Ni7B3 [P63mc], neutral C interstitial, 40-atom cell, Ni-rich
functional: optPBE-vdW
remark: doubtful: it includes the strain energy of another functional's geometry
defect formation energy: 2.79 eV

Al1 Co6 Ge1 [P4/mmm, #123], neutral Al-on-Co antisite (site 3 of 3), 32-atom cell, from the pure elements
functional: r²SCAN
defect formation energy: 0.61 eV

Ca1 Ge2 Ni1 Ru1 [I-4m2, #119], neutral Ni-on-Ge antisite, 25-atom cell, from the pure elements
functional: MACE-MPA-0 (machine-learned potential)
defect formation energy: 1.51 eV

Zr3TiO [Pm-3m], neutral O vacancy, 35-atom cell, from the pure elements
functional: SevenNet-l3i5 (machine-learned potential)
defect formation energy: 3.90 eV

Y2AgSn [P4/mmm], neutral Y vacancy, 32-atom cell, from the pure elements
functional: HSE06
remark: doubtful: it includes the strain energy of another functional's geometry
defect formation energy: 1.56 eV

Ca1 La3 Se4 [Cmmm, #65], neutral Se interstitial, 32-atom cell, from the pure elements
functional: HSE06
remark: doubtful: it includes the strain energy of another functional's geometry
defect formation energy: 0.51 eV

Ga5Al3P5As3 [P1], neutral Ga vacancy (site 3 of 5), 32-atom cell, from the pure elements
functional: r2SCAN+D4
defect formation energy: 2.83 eV

La8 Pt2 Ru3 [P-1, #2], neutral Pt-on-Ru antisite (6-fold site), 26-atom cell, from the pure elements
functional: PBEsol
defect formation energy: -1.71 eV

Ag1 Al1 Sc4 Zn2 [R-3m, #166], neutral Al monovacancy, 32-atom cell, from the pure elements
functional: PBEsol
defect formation energy: 1.96 eV

La6IrP2Se3 [P-1], neutral H interstitial, 36-atom cell, from the pure elements
functional: r²SCAN
defect formation energy: -0.51 eV

Pt5 W1 [R32, #155], neutral W-on-Pt antisite (next to 9 Pt and 3 W), 24-atom cell, Pt-rich
functional: SG4
remark: doubtful: it includes the strain energy of another functional's geometry
defect formation energy: 1.40 eV

Nb1 Ru6 Ti5 [Immm, #71], neutral N interstitial defect, 24-atom cell, from the pure elements
functional: PET-MAD-S 1.6 (machine-learned potential)
defect formation energy: -0.97 eV

Ag3 F7 Fe1 [Cmmm, #65], neutral Ag monovacancy (8-fold site), 33-atom cell, from the pure elements
functional: r2SCAN+rVV10
remark: not the ground state
defect formation energy: 1.08 eV

Al5 Ti1 [Cmmm, #65], neutral H interstitial defect, 36-atom cell, Al-rich
functional: TM
remark: doubtful: it includes the strain energy of another functional's geometry
defect formation energy: 0.42 eV

Ag2 Au3 [P4/m, #83], neutral Au monovacancy (next to 6 Ag and 6 Au), 30-atom cell, Au-rich
functional: r²SCAN
defect formation energy: 0.83 eV

Fr2AgAuCl6 [I4/mmm], neutral Ag interstitial, 30-atom cell, from the pure elements
functional: r2SCAN+rVV10
remark: doubtful: it includes the strain energy of another functional's geometry
defect formation energy: 0.65 eV

Cr3 W1 [Fm-3m, #225], neutral Cr monovacancy (next to 8 Cr), 32-atom cell, W-rich
functional: BEEF-vdW
remark: doubtful: it includes the strain energy of another functional's geometry
defect formation energy: 3.32 eV

CaIn2TiO6 [R3], neutral Ca vacancy, 40-atom cell, from the pure elements
functional: PBEsol
defect formation energy: 9.08 eV

B4 Nb1 Ti2 [Immm, #71], neutral Nb monovacancy, 35-atom cell, from the pure elements
functional: r²SCAN
defect formation energy: 5.27 eV

PbCd3Se2Te2 [Pm], neutral Cd vacancy (site 1 of 3), 32-atom cell, from the pure elements
functional: PBEsol
defect formation energy: 1.75 eV

C4 Hf1 Zr4 [I4/m, #87], neutral Zr monovacancy, 36-atom cell, from the pure elements
functional: r2SCAN+SOC
remark: doubtful: it includes the strain energy of another functional's geometry
defect formation energy: 6.94 eV

V2SiN2S2 [P-6m2], neutral Si interstitial, 28-atom cell, from the pure elements
functional: PBEsol
defect formation energy: 7.20 eV

CaMgP [I4/mmm], neutral P vacancy, 30-atom cell, from the pure elements
functional: LDA
remark: doubtful: it includes the strain energy of another functional's geometry
defect formation energy: 3.22 eV

Al1 In6 Mg5 [Immm, #71], neutral Al-on-Mg antisite (site 3 of 3), 36-atom cell, from the pure elements
functional: HSE06
remark: doubtful: it includes the strain energy of another functional's geometry
defect formation energy: 0.56 eV